Computed values

Q: What does HSE06 on r2SCAN geometries give for an O atom (of a hydroxyl; neighbours Zn at 1.96 Å (which has 5 O), In at 2.14 Å (5 O); H at 0.987 Å; 0.99 Å from the defect) at interstitial H (charge -1; as a hydroxyl; nearest metals Zn at 2.3 Å, In at 2.6 Å, Zn at 2.9 Å, In at 2.9 Å and Ga at 2.9 Å) in low-density non-crystalline InGaZnO₄ (mass density 5.53 g/cm³) (remark: such values missed their lab check; a learned potential made the glass; metals trap two of the electrons, and in HSE06 such forms are almost never as stable as charge +1)?
A: The quadrupole coupling C_Q of ¹⁷O is -5.18 MHz and the field-gradient asymmetry η is 0.76.